Q: What does PBE+D3(BJ) give for SbScSeTe2 (P21/m, #11) ((001)-plane biaxial strain: -4.5%) (remark: doubtful)?
A: The CBM effective mass is 0.99 m_e.